Simulation summary

an antiparallel bilayer of ZrSe2 sliding from AbC AcB to AbC BaC stacking, at +4% biaxial strain, sites lettered from the bottom, anions in capitals; DFT-LDA (remark: not checked against measurements; the LDA lacks long-range dispersion); layer-layer binding energy 11.10 meV Å⁻²
antiparallel bilayer of SnSe2 on GaSe sliding from AbbA BaC to AbbA CbA stacking, stacking listed bottom to top, anions in uppercase, layers strained to a common in-plane lattice constant; rev-vdW-DF2 (remark: not checked against measurements; sensitive to the choice of valence shells); interlayer binding energy (in AbbA CbA stacking) 16.99 meV/Å²; sliding barrier (out of AbbA CbA stacking) 21.67 meV per unit cell; sliding barrier per area (out of AbbA CbA stacking) 1.725 meV/Å²; sliding barrier (out of AbbA BaC stacking) 12.52 meV per unit cell; peak interlayer shear stress (out of AbbA CbA stacking) 365 MPa
5-layer stack of MoS2 in AbA BcB CaC AcA CaC stacking, stacking notation starts at the bottom, capitals mark anions; r2SCAN+rVV10 (remark: not checked against measurements); E_b per interface 22.25 meV Å⁻²; Δφ (electrostatic potential in vacuum, above minus below) -112.7 mV; out-of-plane polarization P_2D (positive upward) -0.998 pC/m
AbA/BcB/AbA/CaC/AbA-stacked 5-layer WS₂, stacking notation starts at the bottom, capitals mark anions; r2SCAN+rVV10 (remark: not checked against measurements); E_b per interface 22.31 meV Å⁻²